Task: estimate the LDA result for the (100) surface of Al3B2As5 (space group Imm2) (7.4 Å film).
Answer: ionization potential (IP) 5.37 eV

Q: What does rev-vdW-DF2 give for an atomically thin sheet of rhombohedral CrCl3 (space group R-3) (number of layers: 2)?
A: The ionization potential (IP) is 6.73 eV.

Task: estimate the PBEsol result for the (11-20) surface of PbVAsO6 (space group P312) (10.0 Å film).
Answer: ionization potential (IP) 6.97 eV

Task: estimate the LDA+U result for Cr substituting for Pt in a sheet of MnPt3O8 (1 in 9).
Answer: ionization potential (IP) 7.41 eV

Task: estimate the MVS result for monoclinic K2PbSSe(010) surface (space group P21/m) (6.5 Å thick).
Answer: ionization potential (IP) 4.09 eV

Q: What does r²SCAN+rVV10 give for trigonal ZnHfN2(11-20) surface (space group P3m1) (9.7 Å thick)?
A: The ionization potential (IP) is 4.56 eV.

Task: estimate the HSE06+D3 result for a sheet of orthorhombic SiAs2 (space group Pbam) (1 layer).
Answer: ionization potential (IP) 5.75 eV

Task: estimate the r2SCAN result for tetragonal HgZnTe2(110) surface (space group I-42d) (13.4 Å thick).
Answer: ionization potential (IP) 5.25 eV

Q: What does HISS give for the (11-20) surface of NiF3 (space group R-3) (4.8 Å film)?
A: The ionization potential (IP) is 11.79 eV.

Task: estimate the PBEsol result for the (11-20) surface of CsLiTlBi (space group R3m) (9.8 Å film).
Answer: ionization potential (IP) 3.21 eV

Task: estimate the PBEsol result for the (100) surface of Ba2InO3F (space group P4/nmm) (8.3 Å film).
Answer: ionization potential (IP) 4.35 eV

Q: What does LDA give for a (001) film of NaP (about 10 Å thick, with K for the outermost Na)?
A: The ionization potential (IP) is 1.94 eV.

Task: estimate the N12-SX result for the (001) surface of Cs2HgF4 (space group I4/mmm) (14.2 Å film).
Answer: ionization potential (IP) 5.77 eV

Q: What does HSE06 give for orthorhombic SrZnO2(010) surface (space group Pnma) (6.6 Å thick)?
A: The ionization potential (IP) is 5.84 eV.

Q: What does LDA give for orthorhombic Mg2GeO4(010) surface (space group Pbam) (18.0 Å thick)?
A: The ionization potential (IP) is 6.72 eV.

Q: What does LDA give for monoclinic YAgS2(100) surface (space group C2) (6.6 Å thick)?
A: The ionization potential (IP) is 5.86 eV.

Q: What does HSEsol give for a sheet of AuGaBrI3 (space group P1) (2 layers) (remark: doubtful)?
A: The ionization potential (IP) is 7.05 eV.

Q: What does HISS give for the (11-20) surface of KPbP (space group P63mc) (8.3 Å film)?
A: The ionization potential (IP) is 3.49 eV.

Q: What does r²SCAN+D3(BJ) give for tetragonal SnGeSe4(101) surface (space group P-42c) (15.1 Å thick)?
A: The ionization potential (IP) is 5.33 eV.

Q: What does HSE06 give for trigonal BaRhTeO6(11-20) surface (space group P312) (10.5 Å thick) (remark: doubtful: this k-mesh is coarse for a metal)?
A: The ionization potential (IP) is 6.87 eV.

Q: What does LDA give for rhombohedral CsScS2(11-20) surface (space group R3m) (9.6 Å thick)?
A: The ionization potential (IP) is 3.96 eV.

Q: What does LDA give for B1 NaH(001) surface (14.3 Å thick)?
A: The ionization potential (IP) is 4.30 eV.

Task: estimate the PBEsol+D3(BJ) result for monoclinic B4PAs2Sb(010) surface (space group Cm) (8.5 Å thick).
Answer: ionization potential (IP) 5.25 eV

Q: What does HSE06+D3 give for an atomically thin sheet of monoclinic WMoSSe3 (space group P21/m) (number of layers: 4)?
A: The ionization potential (IP) is 5.24 eV.